Relaxed structures from a DFT study of Ru(Me-amd)2(CO)2 adsorbed on Ru(0001) precovered with 5.7 NH per nm²

They can include metastable forms and reference structures, such as a clean host or a free molecule. Learned potentials proposed many of the starting structures, and made any amorphous part.

A slab (C10H27N13O2Ru101), relaxed in rev-vdW-DF2 with the first 50 atoms held:
153
Lattice="13.5531 0 0 -6.7765 11.7373 0 0 0 27.5" pbc="T T F"
Ru 0 1.565 6
Ru 2.711 1.565 6
Ru 5.421 1.565 6
Ru 8.132 1.565 6
Ru 10.842 1.565 6
Ru -1.355 3.912 6
Ru 1.355 3.912 6
Ru 4.066 3.912 6
Ru 6.777 3.912 6
Ru 9.487 3.912 6
Ru -2.711 6.26 6
Ru 0 6.26 6
Ru 2.711 6.26 6
Ru 5.421 6.26 6
Ru 8.132 6.26 6
Ru -4.066 8.607 6
Ru -1.355 8.607 6
Ru 1.355 8.607 6
Ru 4.066 8.607 6
Ru 6.776 8.607 6
Ru -5.421 10.955 6
Ru -2.711 10.955 6
Ru 0 10.955 6
Ru 2.711 10.955 6
Ru 5.421 10.955 6
Ru 1.355 0.782 8.138
Ru 4.066 0.782 8.138
Ru 6.777 0.782 8.138
Ru 9.487 0.782 8.138
Ru 12.198 0.782 8.138
Ru 0 3.13 8.138
Ru 2.711 3.13 8.138
Ru 5.421 3.13 8.138
Ru 8.132 3.13 8.138
Ru 10.843 3.13 8.138
Ru -1.355 5.477 8.138
Ru 1.355 5.477 8.138
Ru 4.066 5.477 8.138
Ru 6.777 5.477 8.138
Ru 9.487 5.477 8.138
Ru -2.711 7.825 8.138
Ru 0 7.825 8.138
Ru 2.711 7.825 8.138
Ru 5.421 7.825 8.138
Ru 8.132 7.825 8.138
Ru -4.066 10.172 8.138
Ru -1.355 10.172 8.138
Ru 1.355 10.172 8.138
Ru 4.066 10.172 8.138
Ru 6.777 10.172 8.138
Ru 2.715 1.536 10.242
Ru 10.856 1.571 10.241
Ru 8.14 6.231 10.229
Ru -0.013 6.261 10.233
Ru 5.446 6.257 10.236
Ru 1.346 8.6 10.25
Ru -2.687 10.964 10.231
Ru 0 10.956 10.243
Ru 5.415 10.955 10.239
Ru -0.003 1.568 10.274
Ru 5.398 1.563 10.295
Ru 8.148 1.564 10.259
Ru -1.351 3.915 10.278
Ru 1.35 3.909 10.281
Ru 4.072 3.906 10.283
Ru 6.777 3.929 10.285
Ru 9.485 3.903 10.264
Ru -2.72 6.241 10.265
Ru 2.706 6.272 10.327
Ru -4.072 8.609 10.288
Ru -1.337 8.616 10.287
Ru 4.074 8.611 10.258
Ru 6.77 8.587 10.289
Ru -5.406 10.956 10.263
Ru 2.721 10.962 10.27
Ru 6.793 0.799 12.335
Ru 5.496 3.097 12.342
Ru 8.095 3.129 12.322
Ru -2.665 7.8 12.315
Ru 1.318 10.168 12.333
Ru 12.212 0.735 12.359
Ru 1.349 0.814 12.362
Ru -0.112 3.052 12.432
Ru 10.835 3.177 12.388
Ru -1.376 5.477 12.361
Ru 9.533 5.461 12.372
Ru -1.353 10.169 12.356
Ru 4.107 10.178 12.363
Ru 6.854 10.153 12.354
Ru 4.088 0.785 12.472
Ru 9.495 0.768 12.451
Ru 2.707 3.181 12.468
Ru 1.401 5.422 12.48
Ru 4.016 5.421 12.479
Ru 6.787 5.451 12.468
Ru 5.387 7.818 12.455
Ru -0.012 7.856 12.465
Ru 2.711 7.888 12.496
Ru 8.149 7.891 12.46
Ru -4.103 10.114 12.477
N -0.05 6.223 13.65
N 8.233 6.252 13.648
N 2.673 1.581 13.664
N 5.403 6.207 13.683
N 1.3 8.713 13.7
N 4.113 8.705 13.706
N -2.65 10.886 13.67
N 2.705 4.677 13.808
N 8.086 9.414 13.784
C 8.568 0.879 14.138
N 12.252 1.072 14.438
C -0.996 2.526 14.417
O 7.409 0.756 14.541
N 11.199 3.094 14.478
H 2.719 1.568 14.691
H 5.389 6.246 14.71
H -0.012 6.283 14.675
H 8.213 6.272 14.675
H 1.323 8.747 14.727
H 4.068 8.721 14.732
H -2.634 10.879 14.697
H 0.618 0.253 14.847
H 2.723 4.665 14.834
H 8.101 9.402 14.811
H -1.911 5.136 14.889
H 6.006 10.918 15.14
C 13.135 0.217 15.234
Ru 10.283 1.283 15.2
H 7.685 3.473 15.156
H 9.971 4.628 15.176
H 0.167 4.096 15.332
C 11.018 4.309 15.269
H 0.938 2.506 15.384
C -0.024 3.024 15.472
C 3.199 11.306 15.823
C 7.721 3.109 16.201
H 13.135 0.511 16.294
H 6.82 2.492 16.347
H -2.298 4.129 16.331
O 3.086 10.232 16.273
N 8.932 2.356 16.414
H -0.424 2.87 16.491
H 7.666 3.988 16.866
N 10.883 1.81 17.221
C 9.698 2.379 17.49
H 11.599 0.085 18.221
H -0.808 1.444 18.151
C 11.678 1.187 18.256
H 8.495 3.674 18.717
C 9.31 2.949 18.824
H 11.36 1.508 19.261
H 10.162 3.448 19.306
H 8.956 2.153 19.498

A slab (C10H27N13O2Ru101), relaxed in rev-vdW-DF2 with the first 50 atoms held:
153
Lattice="13.5531 0 0 -6.7765 11.7373 0 0 0 27.5" pbc="T T F"
Ru 0 1.565 6
Ru 2.711 1.565 6
Ru 5.421 1.565 6
Ru 8.132 1.565 6
Ru 10.842 1.565 6
Ru -1.355 3.912 6
Ru 1.355 3.912 6
Ru 4.066 3.912 6
Ru 6.777 3.912 6
Ru 9.487 3.912 6
Ru -2.711 6.26 6
Ru 0 6.26 6
Ru 2.711 6.26 6
Ru 5.421 6.26 6
Ru 8.132 6.26 6
Ru -4.066 8.607 6
Ru -1.355 8.607 6
Ru 1.355 8.607 6
Ru 4.066 8.607 6
Ru 6.776 8.607 6
Ru -5.421 10.955 6
Ru -2.711 10.955 6
Ru 0 10.955 6
Ru 2.711 10.955 6
Ru 5.421 10.955 6
Ru 1.355 0.782 8.138
Ru 4.066 0.782 8.138
Ru 6.777 0.782 8.138
Ru 9.487 0.782 8.138
Ru 12.198 0.782 8.138
Ru 0 3.13 8.138
Ru 2.711 3.13 8.138
Ru 5.421 3.13 8.138
Ru 8.132 3.13 8.138
Ru 10.843 3.13 8.138
Ru -1.355 5.477 8.138
Ru 1.355 5.477 8.138
Ru 4.066 5.477 8.138
Ru 6.777 5.477 8.138
Ru 9.487 5.477 8.138
Ru -2.711 7.825 8.138
Ru 0 7.825 8.138
Ru 2.711 7.825 8.138
Ru 5.421 7.825 8.138
Ru 8.132 7.825 8.138
Ru -4.066 10.172 8.138
Ru -1.355 10.172 8.138
Ru 1.355 10.172 8.138
Ru 4.066 10.172 8.138
Ru 6.777 10.172 8.138
Ru 2.708 1.544 10.235
Ru 10.86 1.568 10.238
Ru -0.015 6.262 10.232
Ru 5.437 6.262 10.232
Ru 8.135 6.251 10.25
Ru 0.007 10.967 10.239
Ru 5.42 10.953 10.246
Ru 0.004 1.569 10.278
Ru 5.402 1.559 10.291
Ru 8.148 1.566 10.258
Ru -1.352 3.915 10.28
Ru 1.35 3.907 10.281
Ru 4.07 3.906 10.279
Ru 6.779 3.928 10.284
Ru 9.478 3.895 10.256
Ru -2.713 6.249 10.268
Ru 2.707 6.275 10.325
Ru -4.07 8.607 10.261
Ru -1.338 8.607 10.292
Ru 1.349 8.6 10.252
Ru 4.076 8.603 10.258
Ru 6.779 8.587 10.319
Ru -5.397 10.95 10.284
Ru -2.707 10.96 10.252
Ru 2.724 10.965 10.269
Ru 6.79 0.802 12.333
Ru 5.491 3.099 12.334
Ru 8.095 3.132 12.319
Ru -1.32 10.185 12.35
Ru 1.317 10.165 12.329
Ru 6.804 10.193 12.321
Ru 12.216 0.735 12.359
Ru 1.346 0.772 12.372
Ru -0.113 3.057 12.433
Ru 10.835 3.175 12.387
Ru 9.534 5.422 12.368
Ru -1.371 5.491 12.362
Ru -2.696 7.816 12.376
Ru 4.106 10.186 12.363
Ru 4.093 0.803 12.453
Ru 9.498 0.77 12.45
Ru 2.705 3.185 12.461
Ru 1.396 5.42 12.482
Ru 4.008 5.421 12.476
Ru 6.765 5.436 12.456
Ru -0.013 7.842 12.469
Ru 5.416 7.823 12.464
Ru 8.141 7.835 12.486
Ru 2.713 7.888 12.499
Ru -4.073 10.15 12.496
N 2.671 1.58 13.649
N 8.198 6.164 13.644
N -0.044 6.217 13.66
N 5.396 6.205 13.68
N -4.018 8.572 13.71
N 1.298 8.716 13.7
N 4.127 8.715 13.7
N -2.6 10.953 13.661
N 2.7 4.676 13.808
C 8.566 0.863 14.137
N 12.243 1.056 14.435
C -0.996 2.509 14.416
O 7.409 0.732 14.542
N 11.201 3.083 14.478
H 2.722 1.554 14.675
H 5.393 6.238 14.707
H 8.198 6.195 14.671
H -0.009 6.275 14.685
H -3.998 8.562 14.737
H 4.089 8.735 14.727
H 1.317 8.755 14.726
H -2.591 10.927 14.688
H 0.612 0.231 14.84
H 2.715 4.667 14.834
H -1.903 5.125 14.879
H 7.693 3.475 15.131
H 6.005 10.876 15.067
C 13.123 0.176 15.207
Ru 10.279 1.276 15.202
H 9.981 4.621 15.18
H 0.178 4.066 15.34
C 11.028 4.301 15.266
H 0.935 2.469 15.386
C -0.023 2.995 15.475
C 3.194 11.301 15.83
C 7.715 3.11 16.176
H 13.105 0.418 16.281
H 6.812 2.492 16.308
H -2.281 4.124 16.327
O 3.083 10.228 16.282
N 8.923 2.356 16.404
H -0.426 2.839 16.492
H 7.65 3.988 16.841
N 10.873 1.818 17.217
C 9.688 2.392 17.479
H 12.74 1.393 18.106
H 11.523 0.108 18.292
C 11.665 1.205 18.259
H 8.456 3.667 18.7
C 9.303 2.98 18.806
H 11.403 1.602 19.253
H 10.144 3.527 19.257
H 9 2.188 19.509

A slab (C10H27N13O2Ru101), relaxed in rev-vdW-DF2 with the first 50 atoms held:
153
Lattice="13.5531 0 0 -6.7765 11.7373 0 0 0 27.5" pbc="T T F"
Ru 0 1.565 6
Ru 2.711 1.565 6
Ru 5.421 1.565 6
Ru 8.132 1.565 6
Ru 10.842 1.565 6
Ru -1.355 3.912 6
Ru 1.355 3.912 6
Ru 4.066 3.912 6
Ru 6.777 3.912 6
Ru 9.487 3.912 6
Ru -2.711 6.26 6
Ru 0 6.26 6
Ru 2.711 6.26 6
Ru 5.421 6.26 6
Ru 8.132 6.26 6
Ru -4.066 8.607 6
Ru -1.355 8.607 6
Ru 1.355 8.607 6
Ru 4.066 8.607 6
Ru 6.776 8.607 6
Ru -5.421 10.955 6
Ru -2.711 10.955 6
Ru 0 10.955 6
Ru 2.711 10.955 6
Ru 5.421 10.955 6
Ru 1.355 0.782 8.138
Ru 4.066 0.782 8.138
Ru 6.777 0.782 8.138
Ru 9.487 0.782 8.138
Ru 12.198 0.782 8.138
Ru 0 3.13 8.138
Ru 2.711 3.13 8.138
Ru 5.421 3.13 8.138
Ru 8.132 3.13 8.138
Ru 10.843 3.13 8.138
Ru -1.355 5.477 8.138
Ru 1.355 5.477 8.138
Ru 4.066 5.477 8.138
Ru 6.777 5.477 8.138
Ru 9.487 5.477 8.138
Ru -2.711 7.825 8.138
Ru 0 7.825 8.138
Ru 2.711 7.825 8.138
Ru 5.421 7.825 8.138
Ru 8.132 7.825 8.138
Ru -4.066 10.172 8.138
Ru -1.355 10.172 8.138
Ru 1.355 10.172 8.138
Ru 4.066 10.172 8.138
Ru 6.777 10.172 8.138
Ru 2.728 1.568 10.234
Ru 8.139 1.554 10.244
Ru 10.836 1.565 10.238
Ru -1.353 3.903 10.24
Ru 1.363 3.893 10.231
Ru -1.372 8.615 10.238
Ru 4.084 8.614 10.238
Ru -5.42 10.951 10.246
Ru 5.411 10.956 10.243
Ru 0.015 1.578 10.334
Ru 5.436 1.557 10.268
Ru 4.049 3.891 10.291
Ru 6.777 3.913 10.271
Ru 9.489 3.903 10.261
Ru -2.696 6.291 10.274
Ru 0.006 6.257 10.28
Ru 2.711 6.276 10.271
Ru 5.45 6.268 10.281
Ru 8.114 6.263 10.262
Ru -4.061 8.587 10.251
Ru 1.355 8.611 10.287
Ru 6.774 8.612 10.304
Ru -2.706 10.94 10.297
Ru 2.728 10.942 10.278
Ru -0.006 10.96 10.282
Ru 9.49 0.804 12.311
Ru 4.082 5.462 12.336
Ru 9.505 5.501 12.32
Ru 1.381 10.252 12.325
Ru 4.117 0.747 12.37
Ru 6.806 0.787 12.435
Ru 12.165 0.8 12.378
Ru 2.702 3.137 12.427
Ru 5.442 3.126 12.382
Ru 8.137 3.1 12.388
Ru 10.859 3.092 12.353
Ru -1.407 5.463 12.362
Ru 1.379 5.549 12.445
Ru 2.654 7.807 12.447
Ru 5.501 7.795 12.409
Ru 8.041 7.776 12.411
Ru -4.082 10.153 12.448
Ru -1.333 10.239 12.398
Ru 1.382 0.774 12.455
Ru -0.038 3.14 12.493
Ru 6.761 5.447 12.524
Ru -2.64 7.793 12.455
Ru 0.063 7.789 12.467
Ru 4.034 10.172 12.472
Ru 6.773 10.195 12.464
N 2.816 1.562 13.644
N -4.103 8.487 13.619
N 4.089 8.522 13.639
N -1.476 3.942 13.682
N 1.382 3.967 13.667
N -1.272 8.678 13.662
N -5.414 10.95 13.706
N 5.369 11.035 13.68
N 1.376 7.035 13.793
C 8.408 4.414 13.924
C 5.324 4.696 13.972
O 9.324 5.042 14.497
O 4.364 5.304 14.514
N 6.773 1.278 14.574
H -4.119 8.528 14.646
H 2.725 1.558 14.667
H -1.512 3.981 14.707
H 1.38 3.991 14.695
H 4.112 8.495 14.666
H -1.294 8.669 14.688
H -5.422 10.954 14.735
H 5.431 11.007 14.705
Ru 6.778 3.532 14.781
H 1.398 7.003 14.819
H 4.77 0.703 14.893
H 1.445 10.814 15.114
C 5.756 0.525 15.339
C 7.981 1.203 15.315
H 6.986 6.965 15.305
H -0.825 11.178 15.266
H 2.957 11.707 15.366
C 1.895 11.657 15.656
N 8.302 2.372 15.755
H 10.389 2.547 15.803
H 3.445 3.358 15.764
H 8.463 6.415 16.123
N 6.861 5.066 16.2
C 7.367 6.418 16.192
H 5.767 0.835 16.399
C 9.52 2.655 16.479
N 5.426 3.439 16.474
C 4.05 3.014 16.624
H 3.984 1.92 16.688
H 1.841 11.473 16.745
H 9.488 3.691 16.839
C 5.792 4.661 16.878
H 7.064 6.964 17.099
H 9.648 1.973 17.336
H 4.277 6.078 17.406
H 3.591 3.424 17.538
C 5.064 5.484 17.899
H 5.742 6.175 18.412
H 4.59 4.846 18.656

A slab (C10H27N13O2Ru101), relaxed in rev-vdW-DF2 with the first 50 atoms held:
153
Lattice="13.5531 0 0 -6.7765 11.7373 0 0 0 27.5" pbc="T T F"
Ru 0 1.565 6
Ru 2.711 1.565 6
Ru 5.421 1.565 6
Ru 8.132 1.565 6
Ru 10.842 1.565 6
Ru -1.355 3.912 6
Ru 1.355 3.912 6
Ru 4.066 3.912 6
Ru 6.777 3.912 6
Ru 9.487 3.912 6
Ru -2.711 6.26 6
Ru 0 6.26 6
Ru 2.711 6.26 6
Ru 5.421 6.26 6
Ru 8.132 6.26 6
Ru -4.066 8.607 6
Ru -1.355 8.607 6
Ru 1.355 8.607 6
Ru 4.066 8.607 6
Ru 6.776 8.607 6
Ru -5.421 10.955 6
Ru -2.711 10.955 6
Ru 0 10.955 6
Ru 2.711 10.955 6
Ru 5.421 10.955 6
Ru 1.355 0.782 8.138
Ru 4.066 0.782 8.138
Ru 6.777 0.782 8.138
Ru 9.487 0.782 8.138
Ru 12.198 0.782 8.138
Ru 0 3.13 8.138
Ru 2.711 3.13 8.138
Ru 5.421 3.13 8.138
Ru 8.132 3.13 8.138
Ru 10.843 3.13 8.138
Ru -1.355 5.477 8.138
Ru 1.355 5.477 8.138
Ru 4.066 5.477 8.138
Ru 6.777 5.477 8.138
Ru 9.487 5.477 8.138
Ru -2.711 7.825 8.138
Ru 0 7.825 8.138
Ru 2.711 7.825 8.138
Ru 5.421 7.825 8.138
Ru 8.132 7.825 8.138
Ru -4.066 10.172 8.138
Ru -1.355 10.172 8.138
Ru 1.355 10.172 8.138
Ru 4.066 10.172 8.138
Ru 6.777 10.172 8.138
Ru 2.724 1.57 10.247
Ru 8.136 1.555 10.241
Ru 10.835 1.567 10.24
Ru -1.348 3.905 10.242
Ru 1.364 3.887 10.228
Ru -1.369 8.615 10.238
Ru 4.082 8.614 10.243
Ru 0.001 1.582 10.292
Ru 5.438 1.565 10.261
Ru 4.056 3.898 10.274
Ru 6.772 3.909 10.272
Ru 9.489 3.904 10.263
Ru 0.006 6.25 10.28
Ru -2.697 6.285 10.278
Ru 2.706 6.267 10.268
Ru 5.448 6.273 10.288
Ru 8.118 6.267 10.28
Ru -4.061 8.595 10.26
Ru 1.353 8.61 10.285
Ru 6.778 8.603 10.285
Ru -5.419 10.944 10.263
Ru -2.704 10.942 10.281
Ru 2.725 10.945 10.275
Ru 5.419 10.945 10.265
Ru -0.004 10.958 10.275
Ru 4.07 0.79 12.311
Ru 9.487 0.805 12.31
Ru 4.089 5.471 12.34
Ru 9.505 5.496 12.332
Ru 1.374 10.251 12.322
Ru 1.391 0.799 12.361
Ru 6.788 0.784 12.41
Ru 12.161 0.8 12.362
Ru 2.719 3.085 12.368
Ru 5.384 3.102 12.377
Ru 8.139 3.093 12.383
Ru 10.858 3.094 12.355
Ru -1.398 5.46 12.367
Ru 1.381 5.528 12.447
Ru 2.643 7.795 12.438
Ru -1.33 10.196 12.37
Ru -0.012 3.111 12.491
Ru -2.645 7.79 12.461
Ru 0.065 7.78 12.465
Ru 5.432 7.805 12.455
Ru 8.113 7.782 12.476
Ru -4.044 10.217 12.466
Ru 4.011 10.209 12.486
Ru 6.772 5.39 12.551
Ru 6.78 10.223 12.604
N -4.024 8.554 13.646
N -1.449 3.926 13.674
N 1.44 3.894 13.653
N 6.766 8.517 13.73
N 3.992 8.564 13.656
N -1.263 8.659 13.666
N -5.319 11.109 13.734
N 5.316 11.105 13.727
N 1.371 7.013 13.79
C 8.356 4.43 13.928
C 5.322 4.728 13.975
N 6.592 1.242 14.526
O 9.28 5.042 14.51
O 4.376 5.352 14.522
H 4.519 0.864 14.692
Ru 6.735 3.487 14.748
H 1.445 3.932 14.679
H -1.479 3.967 14.7
H 4.011 8.523 14.683
H -4.037 8.58 14.674
H -1.293 8.626 14.692
H 1.404 7.005 14.815
H 6.743 8.508 14.758
H -5.318 11.126 14.762
H 5.326 11.114 14.755
H 1.03 10.674 15.113
H -1.224 11.199 15.057
C 5.463 0.555 15.179
C 7.764 1.074 15.298
H 3.563 2.786 15.378
H 2.613 11.413 15.422
H 7.594 6.685 15.482
H 10.273 2.434 15.626
N 8.197 2.224 15.693
C 1.542 11.471 15.673
H 5.415 0.818 16.25
N 6.856 4.905 16.273
C 9.454 2.437 16.37
C 3.91 3.001 16.405
N 5.316 3.365 16.366
C 7.509 6.177 16.456
H 3.275 3.811 16.797
H 8.537 6.055 16.837
H 1.425 11.295 16.757
H 9.437 3.422 16.854
C 5.744 4.517 16.889
H 3.739 2.095 17.011
H 9.652 1.661 17.127
H 6.945 6.825 17.147
H 4.397 6.066 17.517
C 5.038 5.288 17.965
H 4.405 4.624 18.565
H 5.754 5.78 18.634

A slab (C10H27N13O2Ru101), relaxed in rev-vdW-DF2 with the first 50 atoms held:
153
Lattice="13.5531 0 0 -6.7765 11.7373 0 0 0 27.5" pbc="T T F"
Ru 0 1.565 6
Ru 2.711 1.565 6
Ru 5.421 1.565 6
Ru 8.132 1.565 6
Ru 10.842 1.565 6
Ru -1.355 3.912 6
Ru 1.355 3.912 6
Ru 4.066 3.912 6
Ru 6.777 3.912 6
Ru 9.487 3.912 6
Ru -2.711 6.26 6
Ru 0 6.26 6
Ru 2.711 6.26 6
Ru 5.421 6.26 6
Ru 8.132 6.26 6
Ru -4.066 8.607 6
Ru -1.355 8.607 6
Ru 1.355 8.607 6
Ru 4.066 8.607 6
Ru 6.776 8.607 6
Ru -5.421 10.955 6
Ru -2.711 10.955 6
Ru 0 10.955 6
Ru 2.711 10.955 6
Ru 5.421 10.955 6
Ru 1.355 0.782 8.138
Ru 4.066 0.782 8.138
Ru 6.777 0.782 8.138
Ru 9.487 0.782 8.138
Ru 12.198 0.782 8.138
Ru 0 3.13 8.138
Ru 2.711 3.13 8.138
Ru 5.421 3.13 8.138
Ru 8.132 3.13 8.138
Ru 10.843 3.13 8.138
Ru -1.355 5.477 8.138
Ru 1.355 5.477 8.138
Ru 4.066 5.477 8.138
Ru 6.777 5.477 8.138
Ru 9.487 5.477 8.138
Ru -2.711 7.825 8.138
Ru 0 7.825 8.138
Ru 2.711 7.825 8.138
Ru 5.421 7.825 8.138
Ru 8.132 7.825 8.138
Ru -4.066 10.172 8.138
Ru -1.355 10.172 8.138
Ru 1.355 10.172 8.138
Ru 4.066 10.172 8.138
Ru 6.777 10.172 8.138
Ru 5.41 1.562 10.249
Ru 1.365 3.923 10.248
Ru 4.069 3.91 10.244
Ru 5.432 6.247 10.25
Ru -0.015 1.555 10.283
Ru 2.733 1.559 10.294
Ru 8.148 1.553 10.286
Ru 10.847 1.553 10.262
Ru -1.355 3.913 10.283
Ru 6.774 3.93 10.293
Ru 9.504 3.922 10.281
Ru -2.713 6.241 10.291
Ru 2.699 6.242 10.292
Ru 0.01 6.259 10.258
Ru 8.131 6.251 10.259
Ru -4.074 8.619 10.29
Ru -1.336 8.608 10.289
Ru 1.342 8.611 10.278
Ru 4.071 8.624 10.283
Ru 6.783 8.607 10.286
Ru -5.417 10.933 10.282
Ru -2.713 10.961 10.259
Ru 0.001 10.95 10.282
Ru 2.719 10.962 10.262
Ru 5.415 10.956 10.26
Ru 1.364 0.777 12.314
Ru 8.135 3.138 12.316
Ru -2.709 7.823 12.314
Ru 2.707 7.817 12.312
Ru 6.809 0.806 12.376
Ru 0.022 3.095 12.371
Ru 2.714 3.14 12.37
Ru 5.418 3.12 12.373
Ru 10.849 3.201 12.414
Ru 9.567 5.431 12.421
Ru -1.437 5.452 12.412
Ru 4.08 5.47 12.371
Ru 5.384 7.829 12.376
Ru 0.003 7.913 12.419
Ru 8.159 7.907 12.412
Ru -4.14 10.125 12.424
Ru -1.293 10.108 12.407
Ru 1.289 10.136 12.408
Ru 6.84 10.13 12.418
Ru 4.065 0.823 12.493
Ru 9.425 0.797 12.485
Ru 12.236 0.827 12.476
Ru 6.746 5.45 12.489
Ru 1.396 5.462 12.484
Ru 4.088 10.111 12.47
N -0.063 6.319 13.611
N 8.218 6.285 13.615
N -2.724 10.867 13.614
N 5.515 1.618 13.684
N 10.814 1.668 13.665
N 1.377 3.819 13.685
N 5.334 6.295 13.687
N 2.636 10.878 13.654
N 5.516 10.921 13.659
H -0.091 6.321 14.637
H 8.224 6.312 14.64
H -2.685 10.844 14.639
H 5.568 1.602 14.709
H 10.836 1.663 14.7
H 1.387 3.815 14.711
H 5.317 6.292 14.713
H 2.64 10.899 14.679
H 5.448 10.905 14.694
H -0.562 2.702 15.186
H -0.251 0.981 15.383
H 3.783 9.07 15.54
H 5.456 8.507 15.555
C -0.506 1.893 15.938
H 7.604 9.479 15.956
C 4.671 8.971 16.179
O 8.083 0.282 16.514
H -1.885 4.459 16.514
N 11.782 1.716 16.626
H 0.331 2.111 16.631
N 5.085 10.277 16.658
C 9.165 0.201 16.929
H 4.42 8.286 17.013
C 7.472 9.615 17.041
C 6.253 10.444 17.318
C -1.737 4.047 17.525
H 7.365 8.616 17.495
H -5.175 10.076 17.451
C 11.391 2.61 17.553
Ru 10.867 0.077 17.685
H -0.664 4.133 17.763
H -2.293 4.661 18.242
N 6.131 11.424 18.195
N 10.639 2.014 18.466
H 1.403 0.083 18.588
C 0.394 0.305 18.972
H 0.264 1.399 18.964
C 3.395 10.71 19.012
H 8.741 2.529 19.209
C 9.81 2.626 19.469
H 10.035 3.695 19.602
O 2.983 10.074 19.893
H -6.43 11.718 20.026
H 9.959 2.123 20.437

A slab (C10H27N13O2Ru101), relaxed in rev-vdW-DF2 with the first 50 atoms held:
153
Lattice="13.5531 0 0 -6.7765 11.7373 0 0 0 27.5" pbc="T T F"
Ru 0 1.565 6
Ru 2.711 1.565 6
Ru 5.421 1.565 6
Ru 8.132 1.565 6
Ru 10.842 1.565 6
Ru -1.355 3.912 6
Ru 1.355 3.912 6
Ru 4.066 3.912 6
Ru 6.777 3.912 6
Ru 9.487 3.912 6
Ru -2.711 6.26 6
Ru 0 6.26 6
Ru 2.711 6.26 6
Ru 5.421 6.26 6
Ru 8.132 6.26 6
Ru -4.066 8.607 6
Ru -1.355 8.607 6
Ru 1.355 8.607 6
Ru 4.066 8.607 6
Ru 6.776 8.607 6
Ru -5.421 10.955 6
Ru -2.711 10.955 6
Ru 0 10.955 6
Ru 2.711 10.955 6
Ru 5.421 10.955 6
Ru 1.355 0.782 8.138
Ru 4.066 0.782 8.138
Ru 6.777 0.782 8.138
Ru 9.487 0.782 8.138
Ru 12.198 0.782 8.138
Ru 0 3.13 8.138
Ru 2.711 3.13 8.138
Ru 5.421 3.13 8.138
Ru 8.132 3.13 8.138
Ru 10.843 3.13 8.138
Ru -1.355 5.477 8.138
Ru 1.355 5.477 8.138
Ru 4.066 5.477 8.138
Ru 6.777 5.477 8.138
Ru 9.487 5.477 8.138
Ru -2.711 7.825 8.138
Ru 0 7.825 8.138
Ru 2.711 7.825 8.138
Ru 5.421 7.825 8.138
Ru 8.132 7.825 8.138
Ru -4.066 10.172 8.138
Ru -1.355 10.172 8.138
Ru 1.355 10.172 8.138
Ru 4.066 10.172 8.138
Ru 6.777 10.172 8.138
Ru -1.375 3.919 10.244
Ru 4.096 3.932 10.238
Ru 6.784 3.882 10.231
Ru -4.039 8.627 10.234
Ru -5.419 10.931 10.246
Ru 0.007 1.566 10.29
Ru 2.724 1.563 10.275
Ru 5.428 1.593 10.298
Ru 8.141 1.559 10.28
Ru 10.832 1.561 10.262
Ru 1.362 3.906 10.276
Ru 9.474 3.891 10.251
Ru -0.009 6.24 10.251
Ru -2.691 6.273 10.269
Ru 2.718 6.266 10.263
Ru 5.42 6.258 10.266
Ru 8.135 6.262 10.282
Ru -1.356 8.571 10.29
Ru 1.352 8.608 10.297
Ru 4.055 8.622 10.255
Ru 6.773 8.617 10.255
Ru 2.691 10.947 10.287
Ru -2.735 10.961 10.278
Ru 0.006 10.964 10.257
Ru 5.417 10.954 10.258
Ru 4.127 0.754 12.332
Ru 12.145 0.769 12.306
Ru 1.373 5.521 12.337
Ru 5.467 7.778 12.345
Ru -1.373 10.211 12.281
Ru 6.777 0.776 12.399
Ru 9.49 0.798 12.413
Ru 8.19 3.142 12.373
Ru 10.798 3.091 12.354
Ru 4.017 5.486 12.371
Ru 9.51 5.456 12.354
Ru 2.76 7.824 12.393
Ru 1.291 10.12 12.388
Ru 4.165 10.179 12.446
Ru 6.77 10.221 12.355
Ru 1.369 0.856 12.461
Ru 0.067 3.069 12.451
Ru 2.676 3.114 12.464
Ru 5.422 3.139 12.461
Ru -1.346 5.468 12.545
Ru 6.804 5.552 12.46
Ru -2.731 7.837 12.476
Ru 8.067 7.803 12.468
Ru 0.037 7.872 12.502
Ru -4.047 10.198 12.475
N -1.382 3.758 13.642
N 6.873 3.914 13.647
N -5.475 11.01 13.646
N 4.025 3.96 13.675
N -2.794 6.241 13.695
N 0.122 6.25 13.684
N -4.09 8.631 13.687
N 1.378 2.358 13.795
N 6.723 7.083 13.775
N 0.467 9.076 14.212
H -1.346 10.263 14.287
C 4.712 10.062 14.389
N 6.98 0.878 14.534
N 2.62 8.131 14.538
N 9.339 0.722 14.597
H 4.891 0.691 14.657
H -1.362 3.769 14.67
H 4.017 3.977 14.703
H 6.869 3.964 14.674
H -2.813 6.266 14.723
H 0.102 6.253 14.71
H -4.136 8.61 14.714
H -5.572 10.949 14.666
H 11.413 1.025 14.751
H 1.374 2.35 14.821
H 6.741 7.133 14.801
H 4.441 7.158 14.836
Ru 2.721 10.277 14.811
C -0.69 9.625 14.931
C 1.458 8.616 15.126
O 5.645 9.882 15.125
C 8.11 1.011 15.2
H 10.433 2.451 15.177
C 5.725 1.086 15.264
C 10.498 1.353 15.266
H -1.335 8.824 15.329
H 5.522 2.159 15.422
C 3.489 7.282 15.366
H 3.03 6.285 15.484
H -0.362 10.297 15.739
H 5.707 0.568 16.238
H 10.588 1.061 16.323
H 0.427 7.193 16.399
H 3.694 7.727 16.352
C 1.02 8.123 16.489
C 8.139 1.583 16.598
H 8.588 2.59 16.559
C 3.063 10.377 16.625
H 7.143 1.682 17.033
H 0.401 8.857 17.015
H 1.88 7.908 17.129
H 8.752 0.978 17.277
O 3.317 10.426 17.77
